Calculated properties

Calculations on AuCN [P6mm] with r²SCAN yield a calculated Kane energy at the minimum direct band gap of 3.65 eV and a calculated blueshift of the optical absorption onset from the electronic band gap of 0.38 eV.

With r2SCAN+rVV10, we obtain for ZnLuCsTe3 [Cmcm] a calculated Kane energy at the minimum direct band gap of 0.00 eV and a calculated blueshift of the optical absorption onset from the electronic band gap of 0.47 eV.

With r²SCAN, we obtain for Sr2H2ICl [P4mm] (gap: HSE06, wavelength: 1064, thickness: 500) a calculated Kane energy at the minimum direct band gap of 0.00 eV.

With r²SCAN, we obtain for Na3As-type Rb3Sb a calculated Kane energy at the minimum direct band gap of 1.30 eV and a calculated blueshift of the optical absorption onset from the electronic band gap of 0.27 eV.

With r²SCAN, we obtain for HfNa2F6 [P-31m] (gap: HSE06, wavelength: 589, thickness: 500) a calculated Kane energy at the minimum direct band gap of 1.96 eV.

Calculations on ordered CsSnBr0.5Cl2.5 [P21/c] (gap: HSE06, wavelength: 589, thickness: 500) with r2SCAN+rVV10 yield a calculated Kane energy at the minimum direct band gap of 3.58 eV.

With r²SCAN, we obtain for tetragonal zircon BiVO4 [I41/amd] a calculated Kane energy at the minimum direct band gap of 2.18 eV.

With r2SCAN+rVV10, we obtain for ordered In0.5Ga0.5Br2 [Pnna] a calculated Kane energy at the minimum direct band gap of 0.00 eV.